Computed values

crystal & space group & method & result \\
\hline
Ca2TiGeO6 & R-3 & HSE06 & calculated band gap 4.91 eV \\
K2AgF6 & C2/m & HSE06 & calculated band gap 2.27 eV \\
Zr2Ti2MoCu & P4/nmm & r²SCAN & theoretical density 6.79 g/cm3; decomposition energy ΔE_d (compound minus competing phases) 37 meV per atom; E_coh 5.12 eV per atom; Fermi-level density of states 1.06 per eV per atom \\
Cu2B2S3 & Cmcm & r²SCAN & formation energy -0.13 eV per atom \\